Computed values

At the r2SCAN-D4/SMD//B3LYP-D4 level, Si-Si bond oxidation by H2O2 in water (silicon cluster model Si(OH)3-SiH2SiH3) (with 3 extra water molecules treated explicitly, 1 mol L⁻¹ etchant, oxidation via a multistep mechanism) (remark: this method missed its lab check) shows a Gibbs free energy of activation ΔG‡ at 25 °C for the greatest climb from the reactants or any previously reached minimum of 54.7 kJ mol⁻¹ and a log₁₀(k_TST/s⁻¹) per bond (25 °C, [etchant] = 1 M) of 3.2. According to r2SCAN+rVV10, the band of the Si-O stretch of OH bonded to Hf and Si (mixed with the torsion of OH bonded to Si; 2 modes per cell) at the reacting site before the step Hf-O-H* + Ti(OMe)4 → Hf-O-Ti(OMe)3* + MeOH (earlier: HfCl4 binds at O-H and loses Cl as HCl, then H2O replaces the grafted group's Cl with OH, releasing HCl (three times)) on α-cristobalite SiO2(101) with 4.9 single silanols per nm² (1.6 nm² cell) (remark: not checked against measurements) has an infrared band strength per cell for out-of-plane polarisation of 44 km/mol. At the ωB97M-V/C-PCM//B3LYP-D4 level, the aqueous cleavage of the Si-Si bond of SiH(OH)-Si on an edge of a ten-atom cage cut from silicon and capped with H, as on a (100) face (a cluster model of silicon) by NH2O⁻ (3 further explicit waters, etchant at 1 mol/L, associative path) (remark: this method missed its lab check) shows a Gibbs free energy of activation ΔG‡ at 25 °C for the greatest climb from the reactants or any previously reached minimum of 41.4 kJ mol⁻¹ and a log₁₀(k_TST/s⁻¹) per bond (25 °C, [etchant] = 1 M) of 5.5. According to rev-vdW-DF2, an ordered monolayer of the phosphonic acid C8H19O3P (R-PO(OH)2 → RPO3H* + H*, R = octyl, H* on a surface anion) on bare hexagonal La2O3(0001) (packing density 4.99 molecules/nm², 2 per supercell) (remark: protons moved, so the layer isn't quite the equation's product; includes a rearrangement of the surface) has a gauche defect count of the molecular tails of 0 per cell, an average number of molecule–surface bonds of 5 per molecule and an average adsorbate–substrate bond length d(O–La) of 2.68 angstrom.